{"compound": "RbAuO", "space_group": "I4/mmm, tetragonal", "system": "(101)-oriented surface, top layer half a layer of Rb, then O, from the bulk band edges", "method": "r2SCAN meta-GGA", "CBM depth below vacuum [eV]": 0.9}
{"compound": "MgPtAu2O4", "space_group": "P2/m", "system": "(001) surface, ending in 2 O over MgPt, from the bulk band edges", "method": "HSE06 hybrid DFT", "CBM depth below vacuum [eV]": 7.4}
{"compound": "Ca2Ru3O8", "space_group": "C2/m, monoclinic", "system": "(100)-oriented surface, top layer Ca, then 2 O, from the bulk band edges", "method": "r2SCAN meta-GGA", "CBM depth below vacuum [eV]": 2.5}
{"compound": "Sr2CuFeO3S", "space_group": "P4/nmm, tetragonal", "system": "(001)-oriented surface, top layer half a layer of Cu, then S, from the bulk band edges", "method": "r2SCAN meta-GGA", "CBM depth below vacuum [eV]": 4.0}
{"compound": "NdHO", "space_group": "P4/nmm, tetragonal", "system": "(100)-oriented surface, top layer Nd2H2O2, then HO, from the bulk band edges", "method": "HSE06 hybrid DFT", "remark": "4f levels left out", "CBM depth below vacuum [eV]": 1.5}
{"compound": "Ba5Sb3F", "space_group": "I4/mcm", "system": "(112) surface, ending in half a plane of Ba2F2 over Ba, from the bulk band edges", "method": "r2SCAN+rVV10", "CBM depth below vacuum [eV]": 1.4}
{"compound": "Sr3Sc2O6", "space_group": "I4/mmm", "system": "(103) surface, ending in Sr over 2 O, from the bulk band edges", "method": "r2SCAN meta-GGA", "CBM depth below vacuum [eV]": 0.4}
{"compound": "Ca2ScMoO6", "space_group": "P21/c", "system": "(010) surface, ending in O over O and Ca, from the bulk band edges", "method": "HSE06 hybrid DFT", "CBM depth below vacuum [eV]": 3.8}
{"compound": "BaTiO3", "space_group": "C2221", "system": "(001) surface, ending in O (out of BaO3) over Ti, from the bulk band edges", "method": "r2SCAN meta-GGA", "CBM depth below vacuum [eV]": 5.8, "experiment": "BaTiO3 (phase not stated): electron affinity = 3.82 eV (conduction band minimum relative to vacuum)"}
{"compound": "Ca2SiO4", "space_group": "P21/c, monoclinic", "system": "(011)-oriented surface, top layer CaO, then Ca, from the bulk band edges", "method": "r2SCAN meta-GGA", "CBM depth below vacuum [eV]": 0.1}
{"compound": "LiSi2B", "space_group": "P42/nmc", "system": "(001) surface, ending in Li over Si, from the bulk band edges", "method": "HSE06 hybrid DFT", "CBM depth below vacuum [eV]": 2.8}
{"compound": "Ca3Al2O6", "space_group": "I4/mmm, tetragonal", "system": "(001)-oriented surface, top layer O, then Ca, from the bulk band edges", "method": "r2SCAN meta-GGA", "CBM depth below vacuum [eV]": 1.2}
{"compound": "SrCa3Te4", "space_group": "Cmmm, orthorhombic", "system": "(201)-oriented surface, top layer SrCa3Te4, then SrCa3Te4, from the bulk band edges", "method": "HSE06 hybrid DFT", "CBM depth below vacuum [eV]": 2.6}
{"compound": "YAl3N4", "space_group": "Cm", "system": "(31-3) surface, ending in N over YAl3N2, from the bulk band edges", "method": "HSE06 hybrid DFT", "CBM depth below vacuum [eV]": 1.2}
{"compound": "InGa7N8", "space_group": "Cm, monoclinic", "system": "(001)-oriented surface, top layer Ga2N2, then InGaN2, from the bulk band edges", "method": "r2SCAN meta-GGA", "CBM depth below vacuum [eV]": 4.4}
{"compound": "rhabdophane-type LaPO4", "system": "(21-30)-oriented surface, top layer O (out of LaPO6), then O, LaP (out of La2P2O2), O, 3 O (out of LaPO6), O, O, La2P2O (out of La2P2O2) and O, from the bulk band edges", "method": "r2SCAN meta-GGA", "CBM depth below vacuum [eV]": 2.0}
{"compound": "AgCuAl2O4", "space_group": "P-6m2, hexagonal", "system": "(0001)-oriented surface, top layer half a layer of Ag, then O, from the bulk band edges", "method": "r2SCAN meta-GGA", "CBM depth below vacuum [eV]": 2.6}
{"compound": "GaAl3O6", "space_group": "R-3", "system": "(10-11) surface, ending in AlO over O and AlO, from the bulk band edges", "method": "HSE06 hybrid DFT", "CBM depth below vacuum [eV]": 1.2}
{"compound": "Ba3AlAs3", "space_group": "Cmce, orthorhombic", "system": "(001)-oriented surface, top layer Ba, then 2 Ba, from the bulk band edges", "method": "HSE06 hybrid DFT", "CBM depth below vacuum [eV]": 1.9}
{"compound": "ilmenite-type CaSnO3", "system": "(0001)-oriented surface, top layer Ca, then 3 O, from the bulk band edges", "method": "HSE06 hybrid DFT", "CBM depth below vacuum [eV]": 0.3}
{"compound": "β-CoSO4", "system": "(100)-oriented surface, top layer half a layer of Co, then 3 O, from the bulk band edges", "method": "HSE06 hybrid DFT", "CBM depth below vacuum [eV]": 3.4}
{"compound": "La2NiMnO6", "space_group": "P21/c", "system": "(010) surface, ending in 2 O over La2NiMnO2, from the bulk band edges", "method": "HSE06 hybrid DFT", "CBM depth below vacuum [eV]": 3.8}
{"compound": "Ba3In2P4", "space_group": "C2/c, monoclinic", "system": "(110)-oriented surface, top layer Ba, then P, from the bulk band edges", "method": "r2SCAN+rVV10", "CBM depth below vacuum [eV]": 1.8}
{"compound": "Sr2BiGaO6", "space_group": "I4/m, tetragonal", "system": "(101)-oriented surface, top layer half a layer of Ga, then O, from the bulk band edges", "method": "r2SCAN meta-GGA", "CBM depth below vacuum [eV]": 4.6}
{"compound": "Sr3PdIrO6", "space_group": "C2/c", "system": "(111) surface, ending in Sr over Sr and 2 O, from the bulk band edges", "method": "HSE06 hybrid DFT", "CBM depth below vacuum [eV]": 1.5}
{"compound": "orthorhombic Y2W3O12", "system": "(100)-oriented surface, top layer O, then O and WO, from the bulk band edges", "method": "HSE06 hybrid DFT", "CBM depth below vacuum [eV]": 3.1}
{"compound": "PdS2O7", "space_group": "P21/c, monoclinic", "system": "(100)-oriented surface, top layer Pd, then half a layer of O and O, from the bulk band edges", "method": "r2SCAN meta-GGA", "CBM depth below vacuum [eV]": 5.9}
{"compound": "C12H8CoN2O6", "space_group": "C2/c", "system": "(001) surface, ending in C over HN, from the bulk band edges", "method": "r2SCAN+rVV10", "CBM depth below vacuum [eV]": 4.1}
{"compound": "C26H36Cd2N2S6", "space_group": "P-1, triclinic", "system": "(010)-oriented surface, top layer H, then Cd, from the bulk band edges", "method": "HSE06 hybrid DFT", "CBM depth below vacuum [eV]": 2.2}
{"compound": "TlBa2PrCu2O7", "space_group": "P4/mmm", "system": "(100) surface, ending in Tl0.5O (out of TlCu2O4) over Ba2PrO3, from the bulk band edges", "method": "r2SCAN meta-GGA", "remark": "4f levels left out", "CBM depth below vacuum [eV]": 3.9}
{"compound": "Te2O3F2", "space_group": "P-1", "system": "(001) surface, ending in F over OF, from the bulk band edges", "method": "HSE06 hybrid DFT", "CBM depth below vacuum [eV]": 3.3}
{"compound": "scheelite-type HfSiO4", "system": "(110)-oriented surface, top layer 2 O, then HfSi, from the bulk band edges", "method": "HSE06 hybrid DFT", "CBM depth below vacuum [eV]": 2.0}